Mn₄FeAl₅ [P4/mmm, #123] (transition: Néel) was studied in r2SCAN disordered spins, where its mean-field Néel temperature T_N from disordered spin configurations equals 1019 K.